Simulation summary

[r²SCAN] amorphous In-Ga-Zn-O (In:Ga:Zn = 1:3:2), Ga atom (bonded to 4 O; 2.74 Å from the defect) at interstitial H (charge -1; as a hydroxyl; nearest metals Ga at 2.4 Å, Zn at 2.5 Å, Zn at 2.5 Å, Zn at 2.7 Å and Ga at 2.7 Å) (remark: such values missed their lab check; a learned potential made the glass; metals trap two of the electrons, and in HSE06 such forms are almost never as stable as charge +1; includes a lasting rearrangement of the glass; the sign means little, as η is near 1): ⁷¹Ga NMR quadrupolar coupling parameter C_Q = -10.8 MHz, quadrupole asymmetry parameter η = 0.97
[HSE06 on r2SCAN geometries] amorphous Ga2O3, Ga atom (bonded to 5 O; 3.48 Å from the defect) at an O vacancy (charge +2; the missing O was bonded to 3 Ga; nearest metals Ga at 2.2 Å, Ga at 2.4 Å, Ga at 2.7 Å, Ga at 3.4 Å and Ga at 3.5 Å) (remark: such values missed their lab check; a learned potential made the glass): ⁷¹Ga NMR quadrupolar coupling parameter C_Q = -10.4 MHz
[LAK on r2SCAN geometries] underdense amorphous InGaZnO4 of density 5.53 g/cm³, Ga atom (bonded to 4 O; 2.34 Å from the defect) at interstitial H (charge +1; as a hydroxyl; nearest metals Ga at 2.3 Å, Ga at 2.3 Å, Zn at 2.5 Å, In at 2.9 Å and In at 3.0 Å) (remark: such values missed their lab check; a learned potential made the glass; includes a lasting rearrangement of the glass): ⁷¹Ga NMR quadrupolar coupling parameter C_Q = -21.8 MHz
[HSE06 on r2SCAN geometries] amorphous Ga-Zn oxide (Ga:Zn = 1:2), Ga atom (bonded to 5 O; to 4 O without the defect; 3.68 Å from the defect) at interstitial H (charge -1; as H on metal; nearest metals Ga at 1.6 Å, Zn at 1.8 Å, Zn at 2.8 Å, Ga at 2.9 Å and Ga at 2.9 Å) (remark: such values missed their lab check; a learned potential made the glass; usually not the lowest form at this charge): ⁷¹Ga NMR quadrupolar coupling parameter C_Q = 16.0 MHz
[LAK on r2SCAN geometries] amorphous In-Ga-Zn oxide (In:Ga:Zn = 2:1:1), Ga atom (bonded to 4 O; 3.41 Å from the defect) at an O vacancy holding two H (charge 0; as two H on metals; the missing O was bonded to 1 In, 1 Ga and 2 Zn; nearest metals In at 1.9 Å, Ga at 2.0 Å, Zn at 2.1 Å, Zn at 2.2 Å and Zn at 3.6 Å) (remark: such values missed their lab check; a learned potential made the glass): ⁷¹Ga NMR quadrupolar coupling parameter C_Q = -19.7 MHz
[LAK on r2SCAN geometries] amorphous GaZnO_x (Ga/Zn = 1/1), Ga atom (bonded to 4 O; 3.07 Å from the defect) at an O vacancy holding one H (charge +1; as H on metal; the missing O was bonded to 2 Ga and 2 Zn; nearest metals Zn at 1.6 Å, Zn at 1.9 Å, Ga at 3.1 Å, Zn at 3.1 Å and Ga at 3.2 Å) (remark: such values missed their lab check; a learned potential made the glass; includes a lasting rearrangement of the glass): ⁷¹Ga NMR quadrupolar coupling parameter C_Q = -25.0 MHz
[LAK on r2SCAN geometries] amorphous In-Ga-Zn-O (In:Ga:Zn = 1:1:4), Ga atom (bonded to 4 O; 3.69 Å from the defect) at an O vacancy holding one H (charge +1; as H on metal; the missing O was bonded to 1 In, 1 Ga and 2 Zn; nearest metals Ga at 1.9 Å, Zn at 2.0 Å, In at 2.5 Å, Zn at 2.6 Å and Zn at 3.3 Å) (remark: such values missed their lab check; a learned potential made the glass): ⁷¹Ga NMR quadrupolar coupling parameter C_Q = 11.8 MHz
[r²SCAN] amorphous In-Ga-Zn-O (In:Ga:Zn = 1:3:6), Ga atom (bonded to 4 O; 3.03 Å from the defect) at interstitial H (charge -1; as H on metal; nearest metals Ga at 1.6 Å, In at 2.4 Å, Zn at 2.9 Å, Ga at 2.9 Å and Ga at 3.0 Å) (remark: such values missed their lab check; a learned potential made the glass; usually not the lowest form at this charge): ⁷¹Ga NMR quadrupolar coupling parameter C_Q = -28.0 MHz, quadrupole asymmetry parameter η = 0.63
[r2SCAN with semicore states] amorphous In-Ga-Zn-O (In:Ga:Zn = 3:1:2), Ga atom (bonded to 4 O at 1.82 to 1.88 Å), defect-free quenched configuration #7 (remark: such values missed their lab check; a learned potential made the glass; the sign means little, as η is near 1): ⁷¹Ga NMR quadrupolar coupling parameter C_Q = -13.9 MHz